Calculated properties

rhombohedral RbYbO2 (R-3m)
functional: mBJ
m_e*: 0.63 m₀

cubic Ba2RuFeO6 (Fm-3m), [111] axis strained uniaxially by -0.75%
functional: PET-OMat-S (machine-learned potential)
strain energy: 0.513 meV per atom
uniaxial stress σ (positive in tension): -1.715 GPa

Y2AuMg (Fm-3m), on the lattice of Y2AuZn
functional: DFT (PBEsol)
elastic modulus C44: 46.20 GPa
Poisson's ratio (Voigt–Reuss–Hill average): 0.345
longitudinal acoustic velocity (polycrystalline average): 4.203 km/s
shear sound speed (polycrystalline): 2.047 km/s
Debye temperature from elastic constants: 243.8 K

hexagonal Mn4GaC2As (P-6m2), under 1.5 GPa
functional: DFT (PBEsol)
magnetization M: 0.80 Bohr magnetons per atom